compound  symmetry  functional  result
BrCdCl2Rb  P4/mmm  DFT-r2SCAN  elastic stiffness c13 18.69 GPa; elastic stiffness c33 59.45 GPa; elastic stiffness c44 11.00 GPa; polycrystalline Poisson's ratio ν (Hill average) 0.306; longitudinal sound speed in the polycrystalline material 3.735 km/s; isotropic aggregate VS 1.974 km/s
Fe5Sn  P4/mmm  DFT-PBEsol  elastic stiffness c13 149.1 GPa; elastic stiffness c33 249.5 GPa; elastic stiffness c44 91.84 GPa; largest on-site spin moment 2.429 Bohr magnetons; polycrystalline Poisson's ratio ν (Hill average) 0.307